Computed values

We ran r²SCAN on monoclinic Pd8Pt2Sb in C2/m, monoclinic and found that its ΔH_f is -0.18 eV/atom.